- gaseous trimethoxy(methyl)silane (SiMe(OMe)3), C atom (bonded to 3 H and Si), isolated molecule: r²SCAN on r²SCAN+rVV10 geometries Bader charge of C (ground state) -0.68 e, Bader charge of C (with the core hole, counting its charge) -1.38 e
- bare (111) slab of bixbyite-phase In₂O₃, C atom (in C5H7O2; bonded to H and 2 C) of reacted acetylacetone (enol) (split into C5H7O2 (on In) and H (on O)), coverage 0.56 per nm²: r²SCAN on r²SCAN+rVV10 geometries (remark: other products may be lower) Bader charge of C (ground state) -0.11 e, Bader charge of C (with the core hole, counting its charge) -1.25 e, adsorbate's gain of Bader electrons with the core hole (which overstates the charge transfer) 0.21
- gaseous bis(cyclopentadienyl)dihydridotungsten (WCp2H2), C atom (bonded to H, 2 C and W; one of 10 alike), isolated molecule: r²SCAN on r²SCAN+rVV10 geometries Bader charge of C (ground state) -0.23 e, Bader charge of C (with the core hole, counting its charge) -1.25 e, range of the initial-state C 1s shifts over the like atoms (highest less lowest) 0.20 eV
- bare α-Al2O3(0001), C atom (in C6H16NSi; bonded to 3 H and C; one of 4 alike) of reacted SiH3(NiPr2) (split into C6H16NSi (on Al and O) and H (on Al)), coverage 0.73 per nm²: r²SCAN on r²SCAN+rVV10 geometries (remark: other products may be lower) Bader charge of C (ground state) -0.01 e, Bader charge of C (with the core hole, counting its charge) -1.12 e, adsorbate's gain of Bader electrons with the core hole (which overstates the charge transfer) 0.09, range of the initial-state C 1s shifts over the like atoms (highest less lowest) 0.33 eV
- dehydrated a-SiO₂ surface carrying free OH groups (1.4 per nm²) alongside strained, exposed Si atoms, C atom (bonded to H, N and C, and to Si of the surface) of intact adsorbed pyrrole, coverage 0.69 per nm²: r²SCAN on r²SCAN+rVV10 geometries (remark: one small patch, and a learned potential made the glass; the surface is metastable, as it has a lower form) Bader charge of C (ground state) -0.04 e, Bader charge of C (with the core hole, counting its charge) -0.92 e, adsorbate's gain of Bader electrons with the core hole (which overstates the charge transfer) 0.16
- Ir(111), with a quarter layer of O in fcc hollows (2×2), C atom (bonded to H, N and C; one of 2 alike) of intact adsorbed pyridine, coverage 0.98 per nm²: r²SCAN on r²SCAN+rVV10 geometries (remark: at best metastable, as a reacted form is lower) Bader charge of C (ground state) 0.46 e, Bader charge of C (with the core hole, counting its charge) -0.75 e, adsorbate's gain of Bader electrons with the core hole (which overstates the charge transfer) 0.73
- AlN(101̄0) with one NH₂ on each surface Al atom and one H on each surface N atom, C atom (in C4H10AlO; bonded to 3 H and C; one of 2 alike) of the adsorbed product of the step N-H* + AlMe2(OiPr) → N-AlMe(OiPr)* + CH4, coverage 1.08 per nm²: r²SCAN on r²SCAN+rVV10 geometries (remark: the product may have lower forms) Bader charge of C (ground state) -0.01 e, Bader charge of C (with the core hole, counting its charge) -1.10 e, adsorbate's gain of Bader electrons with the core hole (which overstates the charge transfer) 0.10
- Ru(0001) with 1 ML of H in fcc sites, C atom (in C6H19N2Si, which has no bond to the surface; bonded to 3 H and N; C-N 1.49 Å; one of 3 alike) of reacted SiMe2(NMe2)2 (turned into C6H19N2Si (with H from the slab, with no bond to the surface)), coverage 0.99 per nm²: r²SCAN on r²SCAN+rVV10 geometries (remark: other products may be lower) Bader charge of C (ground state) 0.25 e, range of the initial-state C 1s shifts over the like atoms (highest less lowest) 0.25 eV
- bare amorphous InGaZnO4, C atom (in C2H6Ga; bonded to 3 H and Ga; C-Ga 1.97 Å) of reacted GaMe3 (split into C2H6Ga (on O) and CH3 (on Ga)), coverage 0.86 per nm²: r²SCAN on r²SCAN+rVV10 geometries (remark: one small patch, and a learned potential made the glass; other products may be lower) Bader charge of C (ground state) -0.48 e, Bader charge of C (with the core hole, counting its charge) -1.23 e, adsorbate's gain of Bader electrons with the core hole (which overstates the charge transfer) 0.17
- surface-hydroxylated m-ZrO₂(1̄11) (4.5 OH_br/nm²), C atom (bonded to O and Mo; one of 6 alike) of intact adsorbed Mo(CO)6, coverage 0.75 per nm²: r²SCAN on r²SCAN+rVV10 geometries (remark: less sure, as electrons probably drifted into a level that the hole pulls down) Bader charge of C (with the core hole, counting its charge) 0.38 e, adsorbate's gain of Bader electrons with the core hole (which overstates the charge transfer) 0.09
- O(2×1)/Mo(110) with threefold-hollow adsorption at θ_O = 0.5, C atom (in C4H10Ga; bonded to 3 H and C; one of 2 alike) of reacted GaEt3 (split into C4H10Ga (on O) and C2H5 (on Mo)), coverage 0.89 per nm²: r²SCAN on r²SCAN+rVV10 geometries (remark: other products may be lower) Bader charge of C (ground state) 0.08 e
- amorphous HfO2 with 6.7 OH per nm², C atom (bonded to H and 2 C; one of 4 alike) of intact adsorbed MgCp2, coverage 0.84 per nm²: r²SCAN on r²SCAN+rVV10 geometries (remark: one small patch, and a learned potential made the glass; partly dissociated, with a bond stretched by over 18%) Bader charge of C (ground state) -0.18 e, Bader charge of C (with the core hole, counting its charge) -1.26 e, adsorbate's gain of Bader electrons with the core hole (which overstates the charge transfer) 0.12, range of the initial-state C 1s shifts over the like atoms (highest less lowest) 0.11 eV
- 4H-silicon carbide (P6₃mc, #186), interstitial oxygen atom, 4H polytype, charge -2, atom: C with 4 Si at 1.82 to 1.95 Å and 1 O at 2.31 Å, 2.3 Å from the defect: r2SCAN Bader charge of C (ground state) -2.71 e, change in the Bader charge of C (from the perfect crystal) 0.02 e
- beta-Ga2O3 (C2/m), C on O's site next to Cl on O's site, charge +1, on the O site with 3 Ga at 1.84 to 1.94 Å, atom: C with 1 O at 1.61 Å and 3 Ga at 1.94 to 1.95 Å, part of the defect: r2SCAN Bader charge of C (ground state) -0.77 e
- clean NiSi(010) (Pnma setting, b the shortest axis), C atom (in CH3; bonded to 3 H, and to Si of the surface; 1.5 Å above the adsorbate-free surface's top heavy atom) of reacted GaMe3 (split into CH3Ga (on Ni and Si) and 2 × CH3 (on Si)), coverage 0.89 per nm²: r²SCAN on r²SCAN+rVV10 geometries (remark: the thin slab distorts; the surface is metastable, as it has a lower form; other products may be lower) Bader charge of C (ground state) -0.71 e, Bader charge of C (with the core hole, counting its charge) -1.41 e, adsorbate's gain of Bader electrons with the core hole (which overstates the charge transfer) 0.44
- additional C atom in a-Ta₄N₅, in one cell, at the highest saddle of the easiest endless path, with nearby atoms N 1.45, Ta 2.09, Ta 2.22, Ta 2.25, Ta 2.33 Å away: r2SCAN (remark: a learned potential made the glass) Bader charge of C -0.73 e, rough partial volume of C 7.5 Å³, largest displacement of a host atom (one of Ta) 0.29 Å
- gaseous N,N'-diisopropyl-N'',N''-dimethylguanidine (Hguan), C atom (bonded to 3 H and C; C-C 1.53 Å; one of 2 alike), isolated molecule: r²SCAN on r²SCAN+rVV10 geometries Bader charge of C (ground state) -0.02 e, Bader charge of C (with the core hole, counting its charge) -1.08 e, range of the initial-state C 1s shifts over the like atoms (highest less lowest) 0.17 eV
- TiSi₂(001) (Strukturbericht C54, clean surface), C atom (bonded to H, 2 C and Ru, and to Ti of the surface; C-C 1.49 Å, C-Ru 2.23 Å, C-surface Ti 2.39 Å) of intact adsorbed RuCp2, coverage 0.64 per nm²: r²SCAN on r²SCAN+rVV10 geometries (remark: the thin slab distorts; the surface is metastable, as it has a lower form; partly dissociated, with a bond stretched by over 18%) Bader charge of C (ground state) -0.28 e, Bader charge of C (with the core hole, counting its charge) -1.14 e, adsorbate's gain of Bader electrons with the core hole (which overstates the charge transfer) 0.66
- Si(100)-(2×1), with one F on each dimer atom, C atom (bonded to H and 2 C; one of 3 alike) of intact adsorbed pyridine, coverage 0.85 per nm²: r²SCAN on r²SCAN+rVV10 geometries (remark: at best metastable, as a reacted form is lower) Bader charge of C (ground state) 0.09 e, range of the initial-state C 1s shifts over the like atoms (highest less lowest) 0.33 eV
- adsorbate-free Rh (111) facet, C atom (in CO; bonded to O, and to 3 Rh of the surface) of reacted Co(CO)3(NO) (split into C2CoNO3 (on Rh) and CO (on Rh)), coverage 1.01 per nm²: r²SCAN on r²SCAN+rVV10 geometries (remark: other products may be lower) Bader charge of C (ground state) 0.77 e, Bader charge of C (with the core hole, counting its charge) 0.07 e, adsorbate's gain of Bader electrons with the core hole (which overstates the charge transfer) 1.16
- bare NiAl(110), C atom (bonded to H and 2 C, and to Ni of the surface; one of 4 alike) of intact adsorbed CpH, coverage 1.08 per nm²: r²SCAN on r²SCAN+rVV10 geometries Bader charge of C (ground state) -0.19 e, Bader charge of C (with the core hole, counting its charge) -1.18 e, adsorbate's gain of Bader electrons with the core hole (which overstates the charge transfer) 0.83, range of the initial-state C 1s shifts over the like atoms (highest less lowest) 0.26 eV
- β-Si3N4(0001) with 6.0 NH2 and 6.0 NH per nm², C atom (in C6H19HfN4; bonded to 2 H, N and C; one of 2 alike) of the adsorbed product of the step N-Hf(NEtMe)3* + N2H4 → N-Hf(NEtMe)2(NHNH2)* + HNEtMe (earlier: Hf(NEtMe)4 binds at N-H and loses NEtMe as HNEtMe), coverage 0.67 per nm²: r²SCAN on r²SCAN+rVV10 geometries (remark: the product may have lower forms) Bader charge of C (ground state) 0.40 e, Bader charge of C (with the core hole, counting its charge) -0.73 e, adsorbate's gain of Bader electrons with the core hole (which overstates the charge transfer) 0.11, range of the initial-state C 1s shifts over the like atoms (highest less lowest) 0.13 eV
- adsorbate-free Cu (111) facet, C atom (bonded to 3 H and Si; one of 3 alike) of intact adsorbed SiMe3(OMe), coverage 1.14 per nm²: r²SCAN on r²SCAN+rVV10 geometries (remark: the hole is probably overscreened in this small cell) Bader charge of C (with the core hole, counting its charge) -1.46 e, adsorbate's gain of Bader electrons with the core hole (which overstates the charge transfer) 0.31
- Ta (tantalum) (Im3̄m, #229), interstitial carbon atom, most stable site, C next to 6 Ta: r2SCAN Bader charge of C -1.95 e, Bader volume of C 10.6 Å³
- pristine CoSi₂(111) terminated by a complete Si–Co–Si triple layer, C atom (in C8H21N2Si; bonded to 3 H and C; one of 4 alike) of reacted SiH2(NEt2)2 (split into C8H21N2Si (on Co and Si) and H (on Co)), coverage 0.91 per nm²: r²SCAN on r²SCAN+rVV10 geometries (remark: other products may be lower; the hole is probably overscreened in this small cell) Bader charge of C (with the core hole, counting its charge) -1.12 e, adsorbate's gain of Bader electrons with the core hole (which overstates the charge transfer) 0.42
- gaseous tetramethylsilane (SiMe4), C atom (bonded to 3 H and Si; one of 4 alike), isolated molecule: r²SCAN on r²SCAN+rVV10 geometries Bader charge of C (ground state) -0.63 e, Bader charge of C (with the core hole, counting its charge) -1.37 e
- pristine RuAl(110), C atom (bonded to 3 H, and to Al and 2 Ru of the surface) of intact adsorbed CH3, coverage 1.00 per nm²: r²SCAN on r²SCAN+rVV10 geometries Bader charge of C (ground state) -0.57 e, Bader charge of C (with the core hole, counting its charge) -1.30 e, adsorbate's gain of Bader electrons with the core hole (which overstates the charge transfer) 0.60
- gaseous iodoethane (EtI), C atom (bonded to 2 H, C and I), isolated molecule: r²SCAN on r²SCAN+rVV10 geometries Bader charge of C (ground state) -0.12 e, Bader charge of C (with the core hole, counting its charge) -1.08 e
- gaseous dimethyl sulfide (Me2S), C atom (bonded to 3 H and S; one of 2 alike), isolated molecule: r²SCAN on r²SCAN+rVV10 geometries Bader charge of C (ground state) -0.05 e, Bader charge of C (with the core hole, counting its charge) -1.13 e
- gaseous tris(tert-butoxo)bismuth (Bi(OtBu)3), C atom (bonded to O and 3 C; one of 3 alike), isolated molecule: r²SCAN on r²SCAN+rVV10 geometries Bader charge of C (ground state) 0.55 e, Bader charge of C (with the core hole, counting its charge) -0.53 e, range of the initial-state C 1s shifts over the like atoms (highest less lowest) 0.32 eV
- clean, distorted cubic TaN(100) surface, C atom (bonded to H, O and 2 C) of intact adsorbed iPrOH, coverage 0.65 per nm²: r²SCAN on r²SCAN+rVV10 geometries (remark: the thin slab distorts; the surface is metastable, as it has a lower form; the hole is probably overscreened in this small cell) Bader charge of C (with the core hole, counting its charge) -0.59 e, adsorbate's gain of Bader electrons with the core hole (which overstates the charge transfer) 0.47
- gaseous (cyclopentadienyl)tris(dimethylamido)zirconium (ZrCp(NMe2)3), C atom (bonded to H, 2 C and Zr; one of 5 alike), isolated molecule: r²SCAN on r²SCAN+rVV10 geometries Bader charge of C (ground state) -0.18 e, Bader charge of C (with the core hole, counting its charge) -1.26 e, range of the initial-state C 1s shifts over the like atoms (highest less lowest) 0.06 eV